| Crystal | Symmetry | Functional | a-axis lattice constant [angstrom] | c [angstrom] | Density ρ [g cm⁻³] | ⟨d_NN⟩ [angstrom] | Minimum interatomic distance [angstrom] |
|---|---|---|---|---|---|---|---|
| Li2TeF6 | P-31m, #162 | GGA-PBEsol | 5.057 | 4.702 | 4.074 | 2.030 | 2.023 |